am-SiO2 with 4.1 F per nm² of surface, etch step (*O)3SiF + H(g) → (*O)2SiHF + *O• (H• breaking the Si-O back bond, from the Si side), Si site with initial d(Si–F) = 1.56 Å and d(Si–O) = 1.61, 1.62, 1.63 Å, 1.45 nm² supercell | HSE06-D3(BJ)//r2SCAN+rVV10 with a CCSD(T) cluster correction (remark: not checked against measurements; one patch of a glass that a learned potential made; one site of one small amorphous model; the surface is metastable, as it has a lower form) | E_ads before reaction (negative = bound): -0.02 eV | energy of reaction, separated reactants to product: 1.13 eV